According to PBE, MnSe in I-4m2 (-3.6% biaxial strain parallel to (110), zero out-of-plane strain) has an average nearest-neighbor distance ⟨dNN⟩ of 2.456 Å, a smallest first-neighbour distance of selenium of 2.456 Å and a distance from Se to its farthest first-shell neighbor of 2.456 Å.